DFT results

r²SCAN-L gives GeSi2O6 (C2/c) (element: Si) an average ²⁹Si isotropic magnetic shielding of 419 ppm and a site-to-site variation in ²⁹Si isotropic magnetic shielding of 0 ppm.